Q: What does r²SCAN give for Ni5Zn4Ge2 (Immm)?
A: The atomic volume is 12.5 Å³ per atom.

Task: estimate the r²SCAN result for Mn4SnGe (P4/nmm).
Answer: magnetic moment per atom 0.00 μB per atom

Task: estimate the r²SCAN result for a (11-1)-oriented AgAuSe surface (C2/m) (remark: may be polar).
Answer: surface energy per unit area 0.36 J m-2

Q: What does r2SCAN+U give for AuWSbO6 (C222_1)?
A: The bulk modulus B is 138 GPa.

Task: estimate the r²SCAN result for Zr4InN (P2/m).
Answer: mass density 6.98 g/cm^3, decomposition energy ΔE_d (compound minus competing phases) 89 meV atom⁻¹, cohesive energy 5.79 eV per atom and Fermi-level density of states 0.56 per eV per atom

Task: estimate the r²SCAN result for the (001) surface of Ag13Zn2 (P-1).
Answer: surface energy per unit area 0.96 J m-2

Q: What does r2SCAN+rVV10 give for CsRh14Te2 (P4/mmm)?
A: The atomic volume is 17.3 Å³ per atom.

Q: What does r²SCAN give for CuMg2InTe4 (I-42m)?
A: The mass density is 4.76 g/cm^3, the decomposition energy ΔE_d (compound minus competing phases) is 22 meV atom⁻¹ and the cohesive energy is 3.04 eV per atom.

Task: estimate the r²SCAN result for beryllium hydrogen carbonate (C2/c).
Answer: atomic volume 10.1 Å³ per atom

Q: What does r2SCAN+rVV10 give for BaHgSe2 (I4/mcm)?
A: The magnetic moment per atom is 0.00 μB per atom.

Q: What does LDA give for a (010)-oriented Ni8P surface (Cmmm)?
A: The surface energy per unit area is 2.24 J m-2.

Q: What does r2SCAN+rVV10 give for Sr2CaCd2As2Se2 (R-3m)?
A: The mass density is 5.17 g/cm^3, the decomposition energy ΔE_d (compound minus competing phases) is 11 meV atom⁻¹ and the cohesive energy is 3.73 eV per atom.

Task: estimate the r²SCAN result for Mg6ZrO8 (Fm-3m).
Answer: E_f -2.99 eV per atom

Q: What does r²SCAN give for ZrCuAs2 (P4/nmm)?
A: The mass density is 7.47 g/cm^3, the decomposition energy ΔE_d (compound minus competing phases) is 44 meV atom⁻¹, the cohesive energy is 4.50 eV per atom and the Fermi-level density of states is 0.44 per eV per atom.

Task: estimate the r²SCAN result for MgCd2MnTe4 (I-4).
Answer: largest atomic magnetic moment 4.41 Bohr magnetons, net magnetization 0.00 T and energy change from FM to the most stable non-FM ordering -6 meV per magnetic atom

Q: What does r²SCAN give for CrMn5RhIr5Pd (I4mm)?
A: The atomic volume is 13.8 Å³ per atom.

Task: estimate the r2SCAN+rVV10 result for NiSn2Sb (I-42d).
Answer: mass density 7.31 g/cm^3, decomposition energy ΔE_d (compound minus competing phases) 210 meV atom⁻¹, cohesive energy 3.59 eV per atom and Fermi-level density of states 0.38 per eV per atom

Task: estimate the r²SCAN result for the (001) surface of Ti2Ag2Al (I4/mmm) (slab: large).
Answer: r2SCAN-calculated fluorine adsorption energy ΔE_F -0.47 eV

Task: estimate the an optimally tuned hybrid (PBE-based) result for W3TeS5 (Cmc21).
Answer: optimally tuned short-range exact-exchange fraction 4.8 % and spread of the WF selected for tuning 4.44 Å²

In experiments on MnAl (phase not stated), the formation enthalpy is -43.4 kJ/mol.
Q: What does r²SCAN give for manganese aluminum (Pnma)?
A: The E_f is -0.28 eV per atom.

Q: What does r2SCAN+rVV10 give for a (010)-oriented Al5AsP4 surface (Cmc2_1)?
A: The surface energy per unit area is 1.01 J m-2.

Q: What does r2SCAN+rVV10 give for V14SiCH3Se28 (P3) (remark: the magnetic order is undecided)?
A: The largest atomic magnetic moment is 1.86 Bohr magnetons, the net magnetization is 0.19 T, the absolute DOS spin polarization at E_F is 70 % and the energy change from FM to the most stable non-FM ordering is 0.0 meV per magnetic atom.

Task: estimate the r²SCAN result for tricalcium silicate (P4/ncc).
Answer: donor level depth E_C − E_D (hydrogenic model) 66.02 meV, donor Bohr radius 8.5 angstrom and static permittivity ε_s in the screened Coulomb potential of a point charge 13.1

Q: What does r²SCAN give for LuScTi4Ni8Pd10 (P4/mmm)?
A: The E_f is -0.56 eV per atom.

Q: What does r2SCAN+rVV10 give for MgGa2Sb2Te (Imm2)?
A: The mass density is 4.89 g/cm^3, the decomposition energy ΔE_d (compound minus competing phases) is 96 meV atom⁻¹ and the cohesive energy is 3.05 eV per atom.

Task: estimate the DD-r2SCANH with spin-orbit coupling result for rutile SnO2 (P42/mnm).
Answer: DD-r2SCANH minimum direct gap minus fundamental gap 0.00 eV

Task: estimate the r²SCAN result for Zn4GaAlAs2Se4 (C222).
Answer: bulk modulus B 66 GPa

Q: What does PBEsol give for Ir2Zn2B (P4/mbm)?
A: The bulk modulus B is 220 GPa.

Task: estimate the DD-r2SCANH with spin-orbit coupling result for HgP6ON10 (C2/m).
Answer: DD-r2SCANH minimum direct gap minus fundamental gap 0.00 eV

Q: What does PBEsol, with faces that a learned potential relaxed and DFT didn't give for NaScTe (I4/mmm)?
A: The formation energy of a 5 nm nanoparticle from MLIP-relaxed slabs (no DFT relaxation) is -0.656 eV per atom.

Q: What does r2SCAN+rVV10 give for Ba6Ti4O13(O2) (P4/nmm)?
A: The Wulff-averaged surface energy is 0.81 J m-2, the Wulff area fraction of the main facet family is 54 %, the flatness of the equilibrium crystal shape is 2.23, the elongation of the equilibrium crystal habit is 1, the ECS sphericity is 0.80 and the formation energy of a 5 nm nanoparticle is -3.167 eV per atom.

Task: estimate the r²SCAN result for Ni10Cu2Zn4N3 (I4/mmm).
Answer: atomic volume 10.6 Å³ per atom